Calculated properties

At the PET-OMat-S (machine-learned potential) level, HfV3 in No. 225 (remark: doubtful: the cell and its end members may not have kept one structure) shows an alloy formation energy referenced to the Im-3m phases of vanadium and hafnium of 144.5 meV per atom.
According to RPA@PBEsol, HfV in No. 221 (remark: doubtful: it includes the strain energy of another functional's geometry) has an alloy formation energy referenced to the Im-3m phases of vanadium and hafnium of 58.62 meV per atom.